DFT results

Ga-vacancy defect near the interface of a pseudomorphically strained Al0.5Ga0.5N epilayer on GaN(0001) (4.2 Å into the GaN from interface 2, the N face, (000-1), of GaN against Al0.5Ga0.5N, at a site bonded to 4 N) was studied in HSE06 hybrid DFT (remark: one site in one model), where its net spin moment (charge state -2) equals 1 μB, its shortest distance across the vacancy, N-N (charge state -2) equals 3.47 Å and its largest Hirshfeld spin of one atom, on N (charge state -2) equals 0.74 μB.

Within r²SCAN ΔSCF on r²SCAN+rVV10 geometries, an In atom (in CH3In; bonded to C, and to Si and Ge of the surface) of reacted InMe3 (split into CH3In (on Ge and Si), CH3 (on Ge) and CH3 (on Si)) on bare Si0.5Ge0.5(100) slab with surface dimers buckled in a p(2 × 2) pattern (coverage 0.82 per nm²) (remark: its lab check passed, but had no case like this; one random arrangement of the alloy; its calibration, in a metal, may not carry over; other products may be lower) is found to have a core-level In 3d5/2 binding energy (from the vacuum level of the adsorbate-free surface, calibrated to one measured line) of 449.33 eV.

Within PW6B95-D3(BJ)//ωB97X-D3(BJ), the gas-phase abstraction Rh(MeCp)(chd) + F → Rh(cyclo[C(CH2)CHCHCHCH])(chd) + HF (chd: 1,3-cyclohexadiene) (remark: the same calculation in ωB97M-V missed its lab check on activation energies) is found to have an activation enthalpy at 298 K (from separated reactants, doublet path) of -162.1 kJ/mol.

Within ωB97X-D3(BJ), the Ti(CH3O)Br3 + CH3OH → Ti(CH3O)2Br2 + HBr TS (protolysis, gas phase) (singlet path) is found to have a H-Br distance (forming bond) of 1.61 Å and a H-Br Mayer bond order (forming bond) of 0.64.

Within HSE06 on r²SCAN geometries, an O atom (neighbours Ga at 1.89 Å (which has 4 O), Zn at 1.97 Å (4 O), Zn at 2.01 Å (4 O), In at 2.25 Å (6 O); 3.89 Å from the defect) at an O vacancy (charge +2; the missing O was bonded to 1 In, 1 Ga and 1 Zn; nearest metals Zn at 2.7 Å, Zn at 2.7 Å, Ga at 2.8 Å, In at 3.1 Å and Ga at 3.6 Å) in amorphous In-Ga-Zn oxide (In:Ga:Zn = 2:1:2) (remark: such values missed their lab check; a learned potential made the glass; includes a lasting rearrangement of the glass; the sign means little, as η is near 1) is found to have a quadrupole coupling C_Q of ¹⁷O of -1.79 MHz and a field-gradient asymmetry η of 0.91.

the elementary step SiCl2CH3* → CH3* + SiCl2* over Si/Ti-terminated C54-TiSi2(131) with lattice axes ordered a < b < c was studied in optB88-vdW//rev-vdW-DF2 (remark: not checked against measurements), where its reaction energy (each species adsorbed separately) equals 0.03 eV.

An O atom (bonded to 2 Hf at 2.01 to 2.63 Å, 1 Zr at 2.13 Å and 1 La at 2.26 Å; bonded to the added La; 4.0 Å into the orthorhombic Hf0.5Zr0.5O2 from the electrode's outer plane that the polarization points away from) at La on Zr's site (2.9 Å into the orthorhombic Hf0.5Zr0.5O2 from the electrode's outer plane that the polarization points away from) in a stack of orthorhombic Hf0.5Zr0.5O2 sandwiched between two TiN(111) electrodes with 5.6 extra O/nm² was studied in LAK ΔSCF on r²SCAN geometries (remark: atoms' shifts narrowly missed their lab check; one small model of the interface; the oxide has a head-to-head domain wall; the shift's zero is unsure by a few tenths of an eV), where its core-level O 1s binding-energy shift (relative to the mean line 3 to 5.5 Å from the metal in the orthorhombic Hf0.5Zr0.5O2 without the defect) equals -0.65 eV.

Hf-site Co (Co_Hf) in ordered Hf0.5Zr0.5O2 (Pc) (polar orthorhombic phase, Hf and Zr in alternate (001) planes, charge -2, spin 3/2, about C1 symmetry, nucleus: O with 1 Zr at 2.05 Å, 1 Hf at 2.07 Å and 1 Co at 2.08 Å, 2.08 Å from the atom with the most spin) was studied in HSE06 hybrid DFT, where its isotropic ¹⁷O hyperfine coupling a equals -11.8 MHz, its axial ¹⁷O hyperfine coupling b (A∥ = a + 2b) equals -2.14 MHz, its quadrupole coupling eQVzz/h of ¹⁷O equals 1.71 MHz, its field-gradient asymmetry η equals 0.71, its net spin on the atom (in its Voronoi cell) equals 0.033 electrons and its net s spin on the atom (in its PAW sphere) equals 0.004 electrons.